First-principles data

zinc-blende silicon carbide, La at the C position, charge +3, La relaxed off the site, no free-carrier scattering, 1e20 defects/cm³ by r2SCAN + T-matrix and Boltzmann transport (remark: this method missed its lab check on dopants that give free carriers; the defect's scattering is probably a little low; may not be converged in the phonon mesh) => phonon thermal conductivity degradation (T = 300 K) 74 %, increase in inverse thermal conductivity at 300 K 5.6 m K/kW
AlN (aluminum nitride), As at the N position, charge +1, 1 unpaired electron, no free-carrier scattering, 1e20 defects/cm³, averaged over directions by PBEsol (partly with r2SCAN force constants) + T-matrix and Boltzmann transport (remark: the same calculation in r2SCAN missed its lab check on dopants that give free carriers; the defect's scattering is probably a little low; leaves out scattering by the defect's spin or reorientation; from a small supercell, whose images affect the defect strongly; sensitive to a small gap between the defect's levels) => phonon thermal conductivity degradation (T = 300 K) 73 %, increase in inverse thermal conductivity at 300 K 8.8 m K/kW